DFT results

Calculations on RuFe2Sr3O9 (P-3m1) with r2SCAN+U yield a formation energy from the elements of -2.25 eV atom⁻¹. Calculations on cubic perovskite strontium manganese trioxide with r2SCAN+U yield a formation energy from the elements of -2.51 eV atom⁻¹. Calculations on Ti5C4O (R-3m) with r²SCAN yield a formation energy from the elements of -1.37 eV atom⁻¹. Calculations on CaVOSe2 (C2/m) with r²SCAN yield a formation energy from the elements of -1.89 eV atom⁻¹. With r2SCAN+rVV10, we obtain for Ga2AgAsSe2 (I-4m2) a formation energy from the elements of -0.47 eV atom⁻¹. With r²SCAN, we obtain for beta-sodium tetrahydroborate (P42/nmc) a formation energy from the elements of -0.38 eV atom⁻¹. When NaBH4 (Fm-3m) is measured, the formation enthalpy is -191.84 kJ/mol (single crystal, 298.15 K, solution calorimetry). With r²SCAN, we obtain for MgPtB2O6 (R-3) a formation energy from the elements of -2.13 eV atom⁻¹. With r²SCAN, we obtain for MnP-type iridium monosilicide (Pnma) a formation energy from the elements of -0.73 eV atom⁻¹. When it is measured, the formation enthalpy is -128 kJ/mol (298 K). Calculations on Ge2As2Se5 (P-3m1) with r2SCAN+rVV10 yield a formation energy from the elements of -0.13 eV atom⁻¹. With r²SCAN, we obtain for BiNi2O4 (Fd-3m) a formation energy from the elements of -1.10 eV atom⁻¹. Calculations on KScS2O8 (P-3m1) with r²SCAN yield a formation energy from the elements of -2.20 eV atom⁻¹. Calculations on Fe2Ba3O8 (C2/m) with r2SCAN+U yield a formation energy from the elements of -2.10 eV atom⁻¹. With r²SCAN, we obtain for CePt3 (Pm-3m) a formation energy from the elements of -1.01 eV atom⁻¹. With r²SCAN, we obtain for MoLa3N5 (I4/mcm) a formation energy from the elements of -1.39 eV atom⁻¹. Calculations on ScSe2 (C2/m) with r²SCAN yield a formation energy from the elements of -1.58 eV atom⁻¹. With r²SCAN, we obtain for NbCu3Se3S (R3m) a formation energy from the elements of -0.64 eV atom⁻¹.